Calculated properties

crystal & symmetry & functional & remark & result \\
\hline
ordered NiZr$_{0.5}$Ti$_{0.5}$O$_3$ & R3, #146 & PBE & doubtful & m$_h$* (harmonic average over directions) 1.861 m0 \\
LiCo2GaO4 & C2/m & LDA & doubtful & D(E) averaged from about 0.2 eV below to about 0.2 eV above E$_F$ 0.099 states/eV per atom \\